Simulation summary

compound, space group, functional, remark, result
Ge3AsP2, C2/m, rev-vdW-DF2, -, E_form 0.0 eV per atom
"film of BeTe (110) (F4̄3m) on MoSe₂ (0001) (P6₃/mmc), lattice match 2", -, r²SCAN+rVV10 with HSE06 band edges, -, VBM of BeTe relative to MoSe₂ -0.177 eV; CBM of BeTe relative to MoSe₂ 0.806 eV
I4/mmm Na4OI2(001) on P31c Si3N4(10-10), -, r²SCAN+rVV10 with HSE06 band edges, -, VBM of Na₄OI₂ relative to Si₃N₄ 0.698 eV; CBM of Na₄OI₂ relative to Si₃N₄ -1.72 eV
As₂Ga₂O₇Sr, "R32, #155", derived from HSE06 and from an estimate of the branch point (r²SCAN), -, shifted branch-point energy relative to the conduction band minimum -2.766 eV
film of K₂SiF₆ (110) (Fm3̄m) on SiC (110) (F4̄3m), -, r²SCAN+rVV10 with HSE06 band edges, -, VBM of K₂SiF₆ relative to SiC -5.56 eV; CBM of K₂SiF₆ relative to SiC 2.41 eV
4H-SiC with an a-Hf₀.₅Sc₀.₅O₁.₂₇N₀.₃₂ overlayer, -, dielectric-dependent PBE0, a learned potential made the glass, calculated insulator band gap 4.72 eV
film of BaPdS₂ (110) (Cmcm) on SrSb₂O₆ (112̄0) (P3̄1m), -, r²SCAN+rVV10 with HSE06 band edges, -, VBM of BaPdS₂ relative to SrSb₂O₆ 3.04 eV; CBM of BaPdS₂ relative to SrSb₂O₆ -0.609 eV
HfZr, Pmma, r2SCAN, -, net magnetization 0.0 μ_B/atom
film of Ni (001) on ZrO2-ended cubic perovskite-structured BaZrO₃ (001), -, r²SCAN+rVV10 with HSE06 band edges, -, n-type Schottky barrier height 1.75 eV
"ZnV₂O₆ (001) (C2/m)/Si (111) (Fd3̄m) junction, lattice match 4", -, r²SCAN+rVV10, -, shortest interfacial contact distance 1.65 Å
Pm-3m PrCd(110) on F-43m BP(110), -, r²SCAN+rVV10, -, shortest interfacial contact distance 2.50 Å; interface dipole barrier -1.98 eV
P63/m Nb3Te4(10-10) on Fm-3m Au(111), -, r²SCAN+rVV10, -, work of separation (WoS) 1.36 J m-2; shortest interfacial contact distance 2.71 Å; contact potential -1.66 eV
film of CaNb₂O₆ (100) (Pbcn) on Ge₂ON₂ (100) (Cmc2₁), -, r²SCAN+rVV10 with HSE06 band edges, -, VBM of CaNb₂O₆ relative to Ge₂ON₂ 2.26 eV; CBM of CaNb₂O₆ relative to Ge₂ON₂ 3.09 eV
"VNi₃ (101) (I4/mmm)/NaMgAs (101) (P4/nmm) junction, lattice match 3", -, r²SCAN+rVV10, this method failed a lab check: work of separation, work of separation (WoS) 1.99 J m-2
WN (0001) (P6̄m2)/Zr₃GeO₈ (101) (I4̄2m) junction, -, r²SCAN+rVV10, -, shortest interfacial contact distance 1.91 Å; interface dipole barrier 2.09 eV
"AlAs₀.₁₈₇₅P₀.₀₆₂₅Sb₀.₇₅/GaP₁₋ₓSbₓ (x = 0.5), (001) orientation, at the in-plane lattice constant of InP", -, HSE06+SOC, -, CBM of GaP₀.₅Sb₀.₅ relative to AlAs₀.₁₈₇₅P₀.₀₆₂₅Sb₀.₇₅ -0.101 eV; VBM of AlAs₀.₁₈₇₅P₀.₀₆₂₅Sb₀.₇₅ relative to GaP₀.₅Sb₀.₅ -0.0918 eV; calculated band gap Eg of AlAs₀.₁₈₇₅P₀.₀₆₂₅Sb₀.₇₅ 1.26 eV; calculated band gap Eg of GaP₀.₅Sb₀.₅ 1.07 eV
film of C (100) (Fd3̄m) on Ba₄As₂O (001) (I4/mmm), -, r²SCAN+rVV10 with HSE06 band edges, -, VBM of C relative to Ba₄As₂O -1.67 eV; CBM of C relative to Ba₄As₂O 2.50 eV
"Sn (110) (I4₁/amd)/Ti₃AlC₂ (0001) (P6₃/mmc) junction, lattice match 2", -, r²SCAN+rVV10, -, work of separation (WoS) 3.21 J m-2; shortest interfacial contact distance 2.82 Å; contact potential -0.343 eV
C (0001) (P6₃/mmc)/SnF₃ (100) (Fm3̄m) junction, -, r²SCAN+rVV10, -, shortest interfacial contact distance 2.80 Å; interface dipole barrier -0.350 eV
"InP/Hg₀.₂₅Cd₀.₇₅S₀.₄₃₇₅Se₀.₅₆₂₅, (110) orientation, at the in-plane lattice constant of InP", -, HSE06+SOC, -, VBM of InP relative to Hg₀.₂₅Cd₀.₇₅S₀.₄₃₇₅Se₀.₅₆₂₅ 0.290 eV; calculated band gap Eg of InP 1.38 eV; calculated band gap Eg of Hg₀.₂₅Cd₀.₇₅S₀.₄₃₇₅Se₀.₅₆₂₅ 1.14 eV
"ScGe₂ (010) (Cmcm)/W (111) (Im3̄m) junction, lattice match 3", -, r²SCAN+rVV10, -, work of separation (WoS) 4.36 J m-2; shortest interfacial contact distance 2.48 Å; contact potential 0.876 eV
Ba₂Nb₅O₉ (001) (P4/mmm)/SnSe (010) (Cmcm) junction, -, r²SCAN+rVV10, -, shortest interfacial contact distance 2.80 Å; interface dipole barrier -0.341 eV
La2NiGaSi2, Imm2, r2SCAN, -, E_form -0.8 eV per atom
AgCuAl2Te4, I-4, r2SCAN, -, modulus of elasticity in shear 22 GPa; Young's modulus (Y) 57 GPa